Compound & Space group & Theory & Result \\
\hline
Cu2O3Sr & Pmmn & DFT-PBE & density of states within about 0.4 eV of the Fermi energy 0.315 states/eV per atom \\
spinel Al2CdO4 & Fd-3m & DFT-PBE & volume per atom 11 Å³/atom \\